First-principles data

r²SCAN+rVV10//rev-vdW-DF2 gives SiH2OH adsorbed on the Si-terminated (10-11) surface of hexagonal MoSi2 (remark: the same calculation in rev-vdW-DF2 missed its lab check; the surface itself rearranges; some starts fell apart, so it may be short-lived) a formation energy referenced to gas-phase H2O, SiH4 and H2 of -2.07 eV.
r²SCAN ΔSCF on r²SCAN+rVV10 geometries predicts that a C atom (bonded to 2 H, C and S) of intact adsorbed EtSH on clean (100)-oriented TiN surface (0.86 nm⁻² coverage) (remark: not checked against measurements) has an initial-state part of the C 1s shift (relative to C bonded to 2 H, C and S in gaseous EtSH, after adding the adsorbate-free surface's work function) of 0.46 eV.
B2GP-PLYP-D3(BJ)//ωB97X-D3(BJ) predicts that S-atom loss on electron ionization of gaseous TaS2 (products: TaS⁺ + S + 2 e⁻) (remark: not checked against measurements; a ground state's spin is unsure) has a thermochemical threshold at 0 K of 12.86 eV.
PBE0-D3(BJ) gives gaseous [WI5]2 (remark: a ground state's spin is unsure) a permanent dipole moment of 0.00 D, an ε_HOMO of -6.70 eV, a theoretical HOMO-LUMO separation of 1.88 eV, an E_ZPVE of 18.2 kJ/mol, an entropy at 298 K and standard pressure of 760 J/(mol K) and a harmonic frequency of the mode with the highest IR intensity of 189 1/cm.
ωB97M-V//r²SCAN+rVV10 predicts that the reaction SiH2Cl* + H* → SiH2* + HCl(g) (elimination from an adsorbed fragment; the group's Cl leaves with the other site's H, and its Si atom bonds to that site) at an atom of a step's edge and a top atom bonded to it (C-SiH2Cl and Si-H) on otherwise hydrogen-covered (0001) face of 4H-SiC with bilayer steps (2.62 nm² slab cell) (remark: not checked against measurements; the initial surface has a lower form) has an energy of reaction to the separated products of 2.73 eV and an energy change of reaction up to the adsorbed products of 2.55 eV.
RPBE-D3(0) on r²SCAN+rVV10 geometries predicts that one He atom on free-standing monolayer 1T-HfS2 with one S vacancy in the upper face (remark: r2SCAN+rVV10 missed its lab check on the few such cases measured; partly strain, at r2SCAN+rVV10's lattice constant) has an energy at the top of the permeation barrier, measured from the gas-phase level of 2.34 eV and a barrier to pass through the sheet from its physisorption well on the upper side of 2.38 eV.
HSE06-D3(BJ)//r²SCAN+rVV10 predicts that the reaction Si* + Hdmae(g) → Si(dmae)* + H* (on O) (dmae = 2-dimethylaminoethoxide) at a top Si atom (originally bonded to 4 O) on amorphous SiO2 at a free-OH density of 1.4 nm⁻² (lateral cell area of 1.45 nm²) (remark: not checked against measurements; one patch of a glass that a learned potential made; the site is in a strained three-membered ring; the surface is metastable, as it has a lower form) has a reaction energy of the ligand uptake step of -3.06 eV.
r²SCAN on r²SCAN+rVV10 geometries gives the reaction Ti-O + H2 → Ti-H + H-O of one molecule with one Ti-O bond in non-crystalline TiO2 (one representative bond, d(Ti–O) = 1.92 Å, forming ∠Ti–O–Ti = 102° and 160°, attacked Ti bound to 6 O, leaving O to 3 Ti) (remark: not checked against measurements; a learned potential made the glass; the search is unsure in glasses with a metal) a pre-reactive complex energy relative to the separated reactants (free molecule and empty glass) of 0.48 eV.
PBEsol on HSE06 geometries predicts that an iron atom occupying an aluminum lattice site (Fe(Al)) in alpha-Al2O3 (space group #167) (charge +2, spin 3/2, about C3 symmetry, nucleus: Al with 6 O at 1.82 to 2.03 Å, 2.84 Å from the atom with the most spin, mean of 3 alike) has a ²⁷Al nuclear quadrupole coupling constant (NQCC) of -2.67 MHz and a N↑ − N↓ in the atom's Voronoi cell of 0.004 electrons.
r2SCAN predicts that H migration by the interstitial mechanism in C (space group Fd-3m) (path: the lowest for long-range travel, charge -1) (remark: this method missed its lab check) has a minimum eigenvalue of ΔP_ij = P_ij(saddle) − ⟨P_ij(ground state)⟩, averaged over orientations, P being the elastic dipole tensor (positive for expansion) of -16.6 eV, a ΔP_2 (ΔP_1 ≤ ΔP_2 ≤ ΔP_3), principal values of the saddle-point elastic dipole minus the orientation-averaged ground-state dipole, positive = expansive of -6.3 eV and a largest principal value of the saddle-point elastic dipole tensor relative to the orientationally averaged ground-state dipole tensor (positive for lattice expansion) of 19.2 eV.
r²SCAN+rVV10 predicts that free-standing GeO2(110) (α-PbO2-type parent phase, Pbcn, No. 60, thickness of 3 cation layers) (hkl relative to a 4.3 Å × 5.3 Å × 4.8 Å cell, unpassivated) (remark: not checked against measurements; the k-mesh can miss a band edge) has a mean electron affinity χ of the two faces, referenced to the bulk conduction band minimum of 5.50 eV.
PBE0-D3(BJ)//ωB97X-D3(BJ) predicts that gaseous CHF=CF⁺ (singlet, cation of: 1,2-difluorovinyl radical) (remark: a ground state's spin is unsure) has a singlet–triplet splitting ΔE_ST (triplet minus singlet, no ZPE) of 0.11 eV.
HSE06 predicts that a Ge vacancy near the interface of SiO2 on Si0.75Ge0.25(001) strained to Si (7.7 Å into the Si0.75Ge0.25 from interface 1, at a site bonded to 1 Ge + 3 Si) (remark: one site in one model; this method missed its lab check) has an a_iso (29Si, atom with the most spin, q = -1) of -279.2 MHz.
LDA gives zinc- and tantalum-codoped wurtzite AlN, with 16.7% and 8.33% of cation sites occupied, respectively (zero external stress, random alloy modelled by one Al36Zn8Ta4N48 SQS, no domain walls) (remark: the same calculation in r2SCAN+rVV10 missed its lab check) a piezoelectric coefficient d33 of 7.8 pm/V, a piezoelectric coefficient d31 of -3.1 pm/V, a piezoelectric coefficient d15 of -3.3 pm/V and a substrate-clamped piezoelectric response d33,f along c of 5.45 pm/V.
r2SCAN gives an O atom (bonded to 3 In and 1 Zn at 2.09 to 2.19 Å) in amorphous InGaZnO4 generated with a cooling rate of 270 K/ps (no defects, quench #7) (remark: such values missed their lab check; a learned potential made the glass) a NQCC C_Q for ¹⁷O of 1.20 MHz and an EFG asymmetry parameter η of 0.35.
ωB97M-V//ωB97X-D3(BJ) gives the gas-phase ion-pair formation e⁻ + Si(vinyl)Cl3 → Si(vinyl)Cl2⁺ + Cl⁻ + e⁻ (remark: not checked against measurements) a thermochemical threshold at 0 K of 8.22 eV.
r²SCAN on r²SCAN+rVV10 geometries predicts that a surface Ru atom (bonded to H, 6 Al and 4 Ru; level with the adsorbate-free surface's top heavy atom) beside intact adsorbed Ru(EtCp)2 on bare RuAl(110) (coverage 1.00 per nm²) (remark: partly dissociated, with a bond stretched by over 18%; at best metastable, as a reacted form is lower) has a Bader effective charge of ruthenium in the ground state of -1.75 e and a Bader charge of Ru with the core hole (hole charge included) of -1.57 e.
r²SCAN+rVV10 gives wurtzite AlN with Zn on 25% of the cation sites and Ge on 25% of the cation sites (stress-free, one quasi-random Al24Zn12Ge12N48 cell) a volume per cation site of 21.79 Å³, a lattice constant ratio (c/a) of 1.621 and a mean u parameter of 0.3774.
rev-vdW-DF2//r²SCAN+rVV10 gives tricarbonyl(trimethylenemethane)ruthenium adsorbed on a full inhibitor layer of benzoic acid (bound by PhCOOH + NH2* → C7H5O2* + NH3; 4.3 per nm²), less one molecule per cell, on a-Si3N4 with 4.3 NH2/nm² and 4.3 NH/nm² (lateral cell area: 1.16 nm²) (remark: not checked against measurements; one patch of a glass that a learned potential made; the slab has a lower form) a non-dissociative adsorption energy (negative if bound) of -0.48 eV.
LDA predicts that polar Pca2₁ HfO2 containing Al on 6.25% of cation sites together with compensating O-site vacancies on 1.56% of O sites (Hf30Al2O63 SQS (one configuration), (111) film strained biaxially by 0%, collective polarization reversal, anions crossing the cation planes, Pbcm-mediated) (remark: the same calculation in r2SCAN+rVV10 missed its lab check; real films switch at far lower fields) has an intrinsic coercive field from the maximum slope of the switching path, forward of 19.8 MV/cm and a theoretical intrinsic coercivity from the steepest slope of the polarization-reversal path, backward of 18.5 MV/cm.
LAK on r²SCAN geometries predicts that an In atom (bonded to 6 O at 2.11 to 2.31 Å) in amorphous In-Zn mixed oxide with a molar In-to-Zn ratio of 1:1 (no defects, quench #3) (remark: such values missed their lab check, which had only other elements; a learned potential made the glass; the sign means little, as η is near 1) has an indium-115 quadrupolar coupling C_Q of 164 MHz.
detailed balance with unit sticking on optB88-vdW//rev-vdW-DF2 predicts that the Al(CH3)F2 adsorbate on the Al/Ni-terminated NiAl(110) facet (remark: the same calculation in rev-vdW-DF2 missed its lab check on binding energies) has a log10(k_des/s⁻¹) at 200 °C of -1.0, a log10(k_des/s⁻¹) at 300 °C of 2.2 and a log10(k_des/s⁻¹) at 400 °C of 4.4.
HSE06 predicts that oxygen-vacancy–hydrogen complex near the interface of an amorphous HfO2 film on amorphous In2O3 (5.4 Å into the a-HfO2 from interface 1) (remark: one site in one model; a nearby site is lower; a lower state of another sort isn't counted; a lower structure may be missing; the passivant doesn't stay bonded at the defect; includes a wider rearrangement of the stack; not checked against measurements) has a H binding energy relative to interstitial H 5.4 Å into a-HfO2, positive if bound, E_F at the VBM of a-In2O3 of 1.69 eV and a H dissociation energy to interstitial H 5.4 Å into a-HfO2, E_F at the CBM of a-In2O3 of 1.69 eV.
LAK with a full core hole on r²SCAN geometries predicts that an O atom (neighbours Ga at 1.92 Å (which has 5 O), Zn at 1.96 Å (4 O), Zn at 1.97 Å (5 O), Zn at 2.09 Å (5 O)) in amorphous In-Ga-Zn oxide (In:Ga:Zn = 1:3:6) (defect-free, quenched sample 2, 1 eV broadening, energy scale calibrated to ZnO's measured peak) (remark: not checked against measurements; a learned potential made the glass) has a X-ray absorption cross-section σ at O K-edge peak 1 of 3 of 0.99 Mb, a σ_peak (O K-edge, 2nd of 3 peaks) of 0.52 Mb and an O K-edge absorption cross section at the 3rd of 3 peaks of 0.38 Mb.